Computed values

| Formula | Functional | Remark | Electronic permittivity of the film along the normal |
|---|---|---|---|
| cubic Fe(110) with a cubic Lu2O3(110) overlayer | r2SCAN+rVV10 | this method missed its lab check | 3.93 |
| cubic NiAl(111) with an orthorhombic YF3(101) overlayer | r2SCAN+rVV10 | this method missed its lab check | 2.56 |